DFT results

With B3LYP-D4/C-PCM, we obtain for the aqueous cleavage of the Si-N bond of the silicon oxynitride cluster model Si(OSiH3)(NH2)2-NHSiH3 by HF with HCl (3 additional explicit water molecules, 1 M preassociated etchant, associative pathway) (remark: this method missed its lab check; probably overstates the barrier, as another protonated group would leave first; ωB97M-V's Si-N barriers are far below those from measured etch rates) a Gibbs energy rise at 25 °C (between the two points that set ωB97M-V's barrier) of 26.3 kJ/mol.